Compound	Space group	Case	Method	Remark	Result
amorphous gallium-zinc oxide (1:5 Ga:Zn)	-	O atom (neighbours Zn at 1.94 Å (which has 4 O), Zn at 1.95 Å (4 O), Zn at 2.00 Å (4 O), Zn at 2.16 Å (5 O)), no defects, quench #7, broadening = 1 eV, energy calibrated to expt. ZnO peak	LAK with a full core hole on r²SCAN geometries	such values missed their lab check; a learned potential made the glass	onset of the O K-edge absorption (where the cross-section reaches 0.25 Mb) 531.97 eV; centroid of the O K-edge absorption (over 528 to 548 eV) 538.12 eV; peak energy of the O K-edge absorption (1st of 2 peaks) 534.5 eV; peak energy of the O K-edge absorption (2nd of 2 peaks) 541.3 eV
bare Ti(0001) surface	-	ordered monolayer of the carboxylic acid C5H10O2 (R-COOH → RCOO* + ½ H2, R = butyl), packing density 4.49 molecules/nm², 1 per supercell	BEEF-vdW on rev-vdW-DF2 geometries	this kind of calculation missed its lab check; r2SCAN+rVV10's magnetism here may be an artefact; such changes were mostly too negative; a carboxylate has bent over, and binds through its carbon too; without spin, though the layer may be magnetic	change in work function on coating -1.29 eV
reaction Hf(Cp)* → Hf(cyclo[CCHCHCHCH])* + H* on Hf/N-terminated HfN(100)	-	-	optB88-vdW//rev-vdW-DF2	the same calculation in rev-vdW-DF2 missed its lab check	activation barrier from the adsorbed reactant 1.21 eV
H interstitial near the GeO2–Ge(001) interface	-	z = 0.3 Å into a-GeO2 (z = 0 at interface 1), nearest bonded atoms 1 O at q = +1 and 1 Ge at q = -1	DFT-HSE06	one site in one model; includes a wider rearrangement of the stack; this method missed its lab check; includes rebonding	mass-weighted displacement ΔQ between the charge states (+1/-1) 17.2 amu^½ Å
clean Mo(110) surface	-	band of the antisymmetric C-H stretch of CH3 bonded to O (2 modes per cell) at the reacting site before the step OMe* + H* → MeOH (earlier: MeOH dissociates at a bond to H), computational cell 1.1 nm² in area	DFT-PBEsol	not checked against measurements	infrared intensity (per cell, field normal to the surface) 0.1 km/mol
monoclinic HfO2	-	defect pair of W on the Hf site and a Hf vacancy defect, total magnetization (μB): 2 for q = +2, 1 for q = +1	DFT-r2SCAN	the same atoms are lower as another defect; the pair isn't bound at some charges; the host also self-traps holes; from an extrapolated curve; such barriers missed their lab check, and real ones can be far lower	classical capture barrier from the configuration-coordinate curves (hole capture at charge +1) 0.23 eV; Marcus capture barrier (hole capture at charge +1) 0.24 eV
α-Al2O3 (0001) (hydroxylated, bridging OH: 15.3 nm⁻²)	-	C atom (in C5CrO5; bonded to O and Cr; one of 5 alike) of the adsorbed product of the step Cr(CO)6 → Cr(CO)5* + CO, adsorbed at an areal density of 0.73/nm²	r²SCAN on r²SCAN+rVV10 geometries	the product may have lower forms; less sure, as electrons probably drifted into a level that the hole pulls down	Bader charge of C (with the core hole, counting its charge) 0.37 e; adsorbate's gain of Bader electrons with the core hole (which overstates the charge transfer) 0.15
Ga1 N1	-	defect pair of Ge on the Ga site and Li on the Ga site, charge 0, spin 1/2, about Cs symmetry, nucleus: Ge with 4 N at 1.83 to 1.89 Å, part of the defect, 5.12 Å from the atom with the most spin	DD-PBE0 on HSE06 geometries	the isotropic part lacks core polarization	isotropic ⁷³Ge hyperfine coupling a 0.05 MHz; axial ⁷³Ge hyperfine coupling b (A∥ = a + 2b) -0.08 MHz
amorphous In-Ga-Zn-O (In:Ga:Zn = 5:1:6)	-	O atom (bonded to 4 In; 3.08 Å from the defect) at an O vacancy holding two H (charge 0; as two H on metals; the missing O was bonded to 1 In and 2 Zn; nearest metals Zn at 1.9 Å, In at 2.1 Å, Zn at 2.1 Å, Zn at 2.8 Å and Zn at 3.0 Å)	DFT-r2SCAN	not checked against measurements; a learned potential made the glass; includes a lasting rearrangement of the glass; with the core hole its sign may differ	initial-state O 1s binding-energy shift (relative to its element's mean in the defect-free film) 0.32 eV; initial-state O 1s binding-energy shift (relative to the same atom without the defect) 0.27 eV
amorphous indium-gallium oxide (1:5 In:Ga)	-	O atom (bonded to 2 In and 2 Ga at 1.88 to 2.31 Å), non-defective cell, melt-quench realization 7	LAK on r²SCAN geometries	such values missed their lab check; a learned potential made the glass	quadrupole coupling C_Q of ¹⁷O -2.05 MHz
single adsorbed manganese atom on (111)-oriented rhodium strained 1.5% in biaxial tension	-	-	r²SCAN+rVV10	this method missed its lab check on metal adatoms; the slab's magnetism may be an artefact	adsorption energy from the free atom (negative if bound) -3.753 eV
Al1 N1	-	defect pair of O on the N site and Sc on the Al site, charge 0, spin 1/2, about C1 symmetry, nucleus: Al with 3 N at 1.89 to 1.92 Å and 1 O at 1.96 Å, 2.94 Å from the atom with the most spin	DD-PBE0 on HSE06 geometries	the isotropic part lacks core polarization	isotropic ²⁷Al hyperfine coupling a 109 MHz; axial ²⁷Al hyperfine coupling b (A∥ = a + 2b) 15.0 MHz
Ga1 Sb1	F-43m, cubic	Ga PKA, 11.9 eV PKA bonded to 4 Sb, 144-atom supercell, 0 K, recoil along [1 1 0.17], 28° from the direction to a bonded neighbor, impact parameter 0.5 Å relative to the Ga atom 4.3 Å ahead, single trajectory	r²SCAN molecular dynamics	-	time of the highest potential energy 199.8 fs; distance of the struck atom from its site (at the highest potential energy) 4.29 Å; closest Ga-Ga approach in the cell 2.48 Å; closest Ga-Sb approach in the cell 1.92 Å; closest Sb-Sb approach in the cell 2.63 Å
rutile SnO2	P42/mnm, tetragonal	Os on the Sn site, charge +3, spin 1/2, about D2h symmetry, nucleus: Sn with 6 O at 2.05 to 2.12 Å, 5.87 Å from the atom with the most spin, mean of 4 alike	r²SCAN on HSE06 geometries	the isotropic part lacks core polarization	isotropic ¹¹⁹Sn hyperfine coupling a -23.5 MHz; axial ¹¹⁹Sn hyperfine coupling b (A∥ = a + 2b) -1.27 MHz
missing O atom near the interface of amorphous Y2O3 with amorphous SiO2	-	0.7 Å into the amorphous Y2O3 from interface 1, total charge 0, reaction: the O vacancy + H2 → 2 H on its cations	RPBE + transition-state theory with a kT/h prefactor	one path at one site in one model; the H2 is bound to the site; not checked against measurements	log10 of the zero-point-corrected reverse rate per second (at 125 °C) -2.1; log10 of the zero-point-corrected reverse rate per second (at 400 °C) 4.3
(Zn, Hf) co-doped layered hexagonal Al0.75Sc0.25N with 2.08% Zn and 2.08% Hf on the cation sites, layers held flat	-	zero external stress, random alloy modelled by one Al34Sc12HfZnN48 SQS	r²SCAN+rVV10	-	effective coordination number of Al 4.5; mean bond length of Al 1.968 Å; effective coordination number of Sc 4.9; mean bond length of Sc 2.107 Å; effective coordination number of Zn 4.4; mean bond length of Zn 2.061 Å
Si–O bond cleavage in the borosilicate glass cluster model Si(OH)3–OB(OH)3⁻ by aqueous H2PO4⁻	-	3 additional explicit water molecules, 1 M etchant, associative mechanism	ωB97M-V/SMD//B3LYP-D4	this method missed its lab check; the change with temperature is unreliable; continuum solvation is poor at so high a charge	Gibbs energy barrier at 80 °C (largest rise from the reactants or any minimum reached first) 59.1 kJ/mol; log10 of the Eyring rate per bond in s⁻¹ (80 °C, 1 mol/L of etchant) 4.1; Gibbs energy barrier at 160 °C (largest rise from the reactants or any minimum reached first) 77.2 kJ/mol; log10 of the Eyring rate per bond in s⁻¹ (160 °C, 1 mol/L of etchant) 3.6
2H⁺/2e⁻ reduction of [TeOF(OH)4]⁻ to [TeOF(OH)2]⁻ and 2 H2O in water	-	-	ωB97M-V/SMD//B3LYP-D4 with 12 explicit outer waters plus a DLPNO-CCSD(T) correction found without them	the method's mean absolute error on like measurements is 0.08 V; a species may have a lower form	standard reduction potential vs SHE 1.00 V
the aqueous cleavage of the Si-O bond of Si(OH)3-OSiH3 (a cluster model of SiO2) by acid hydrolysis with H3O⁺	-	4 further explicit waters, etchant at 1 mol/L, associative path	ωB97M-V/SMD//B3LYP-D4	this method missed its lab check; probably too high, as the hydronium must stay beside the bond	Gibbs energy of the reactant complex relative to the separated reactants (25 °C) 26.9 kJ/mol; Gibbs energy of the first intermediate relative to the separated reactants (adduct, 25 °C) 61.8 kJ/mol; Gibbs energy of the second intermediate relative to the separated reactants (adduct, 25 °C) 82.0 kJ/mol; Gibbs energy of the third transition state relative to the separated reactants (Si-O breaks and 2 H transfers, 25 °C) 83.1 kJ/mol; Gibbs energy of the product complex relative to the separated reactants (25 °C) 43.5 kJ/mol
Si	Fd-3m, cubic	Li interstitial at the 30° Shockley partial dislocation, Burgers vector 1/6⟨112⟩, line along ⟨110⟩, glide plane (111), core structure: glide set, with its core atoms paired along the line, one defect per 15.4 Å of line	dielectric-dependent r²SCAN hybrid on r²SCAN geometries	the same calculation in r2SCAN missed its lab check	binding energy to the dislocation (positive if they attract, charge +1) 0.48 eV
amorphous In-Ga oxide (In:Ga = 2:1)	-	O atom (bonded to 4 In at 2.11 to 2.18 Å) (the higher in coupling of 2 such), defect-free, quenched sample 5	r²SCAN with semicore states	such values missed their lab check; a learned potential made the glass	quadrupole coupling C_Q of ¹⁷O 2.70 MHz
amorphous indium-zinc oxide (1:1 In:Zn)	-	O atom (bonded to 3 In and 1 Zn; to 4 In without the defect; 2.15 Å from the defect) at an O vacancy (charge +2; the missing O was bonded to 3 In and 1 Zn; nearest metals Zn at 1.8 Å, In at 2.5 Å, In at 2.7 Å, In at 2.7 Å and Zn at 3.0 Å)	DFT-r2SCAN	not checked against measurements; a learned potential made the glass; includes a lasting rearrangement of the glass; without the cell's charged background, about 0.2 eV higher per unit of positive charge; with the core hole its sign may differ	initial-state O 1s binding-energy shift (relative to its element's mean in the defect-free film) 0.20 eV; initial-state O 1s binding-energy shift (relative to the same atom without the defect) -0.18 eV
unpassivated NiO(100) surface	-	reaction NiCl2(py)* + 2 H* (on O) → Ni vacancy holding 2 H + NiCl2(py)(g) (py = pyridine) at a top Ni atom (originally bonded to 5 O), periodic surface cell, 1.38 nm² in area	rev-vdW-DF2//r²SCAN+rVV10	not checked against measurements	desorption energy of the etch product 2.63 eV
amorphous gallium-zinc oxide (1:1 Ga:Zn)	-	H atom (neighbours Ga at 1.66 Å (which has 3 O), Ga at 1.92 Å (4 O), Zn at 2.21 Å (4 O); nearest O at 2.39 and 2.45 Å) at an O vacancy holding one H (charge +1; as H on metal; the missing O was bonded to 2 Ga and 1 Zn; nearest metals Ga at 1.8 Å, Ga at 1.9 Å, Zn at 2.6 Å, Zn at 2.9 Å and Ga at 3.3 Å)	DFT-r2SCAN	such values missed their lab check, which had only other elements; a learned potential made the glass	quadrupole coupling C_Q of ²H 0.076 MHz; field-gradient asymmetry η 0.14
p(2×2)-O on Ir(111) at a quarter monolayer in fcc hollows	-	band of the bend of CH bonded to two C and Ru (mixed with the C-C stretch of CH bonded to two C and Ru; the 4th highest in wavenumber of 7 such; one mode per cell) at the reacting site after the step RuCp2 → C10H9Ru* + H* (RuCp2 dissociates at a C-H bond of a ring), computational cell 1.0 nm² in area	r²SCAN+rVV10	the product may have lower forms	share of the named motion in the band 51 %
gas-phase ion-pair formation e⁻ + Sb(OH)(OiPr)2 → Sb(OH)(OiPr)⁻ + OiPr⁺ (rearranged) + e⁻	-	-	r²SCAN-D4//ωB97X-D3(BJ)	not checked against measurements	thermochemical threshold energy at 0 K 7.81 eV
amorphous gallium-zinc oxide (2:1 Ga:Zn)	-	Ga atom (bonded to 4 O at 1.82 to 1.88 Å) (the higher in coupling of 2 such), non-defective cell, melt-quench realization 8	r²SCAN with semicore states	such values missed their lab check; a learned potential made the glass; the sign means little, as η is near 1	quadrupole coupling C_Q of ⁷¹Ga -15.0 MHz
the (101)[010] symmetric tilt grain boundary in C11b MoSi2	-	pulled along its normal at 0 K with the lateral lattice held, 30-site bicrystal 3.2 Å across at its narrowest with boundaries 15 Å apart, 450 eV cutoff, strain counted from the clean bicrystal's length, tension positive	RPBE	not fully relaxed	normal stress (at 16.5% strain) 23.8 GPa; normal stress (at 18% strain) 23.9 GPa
As1 Ga1	-	defect pair of Ga on the As site and Ga on the As site, charge -1, spin 1/2, about C1 symmetry, nucleus: Ga with 4 Ga at 2.39 to 2.55 Å, part of the defect and with the most spin	r²SCAN on HSE06 geometries	sensitive to the k-mesh	net spin on the atom (in its Voronoi cell) 0.204 electrons
amorphous SiO2 with a surface OH density of 4.1 nm⁻²	-	band of the O-H stretch of hydrogen-bonded OH bonded to Hf and Si (one mode per cell) at the reacting site before the step O-H* + O-HfBr3* → (O)2HfBr2* + HBr (earlier: HfBr4 binds at O-H and loses Br as HBr), computational cell 1.5 nm² in area	r²SCAN+rVV10	such values missed their lab check in r2SCAN+rVV10; one small patch, and a learned potential made the glass; rough for a hydrogen-bonded group	anharmonic wavenumber (Morse estimate) 3239 cm-1
O interstitial near the amorphous HfO2/amorphous In2O3 interface	-	1.0 Å deep in a-In2O3 from interface 1, coordination 1 Hf + 2 In (q = +2), 2 Hf + 2 In (q = -2)	DFT-HSE06	one site in one model; one charge is only metastable; the glass itself may hold the carrier; the defect moves or rebonds away from this site; not converged with the cell's size; its depth differs with its charge; this method missed its lab check; includes rebonding	mass-weighted displacement ΔQ between the charge states (0/-1) 27.3 amu^½ Å
the reaction HCOOH* → CHOH* + O* on Ru(0001) precovered with 1.3 hfac per nm²	-	1.59 nm² cell, hfac: hexafluoroacetylacetonate	optB88-vdW//rev-vdW-DF2	the same calculation in rev-vdW-DF2 missed its lab check on clean surfaces' barriers; any barrier to entering the layer is left out	energy of the transition state relative to the gas-phase reactant -0.26 eV